Computed values

formula  symmetry  system  functional  remark  result
tetragonal YScN2(110) surface  P4/mmm  slab thickness = 21.3 Å  BLYP  -  theoretical direct gap Eg,dir 0.147 eV
monoclinic GeSi6  Cm  -  DFT-PBEsol  doubtful: it relaxed to a cell whose proportions differ from the given one's by over 8%  theoretical max. energy gap near EF 0.399 eV; theoretical energy separation between the highest filled and lowest empty states 0.399 eV